First-principles data

monoclinic MgBi₂O₄ (C2/m) / DFT (r2SCAN) / optical dielectric constant entering the Fröhlich polaron model: 4.85 / zero-frequency permittivity ε(0) used in polaron modelling: 27.6 / mean LO-phonon energy E_LO: 54 meV
MgCd3Te4 (P-43m) / perturbation theory for the dielectric response (r²SCAN) / optical dielectric constant entering the Fröhlich polaron model: 6.69
trigonal K₂SeO₃ (P3̄) / perturbation theory for the dielectric response (r²SCAN) / optical dielectric constant entering the Fröhlich polaron model: 2.55
calcite-type InBO₃ / perturbation theory for the dielectric response (r²SCAN) / optical dielectric constant entering the Fröhlich polaron model: 3.42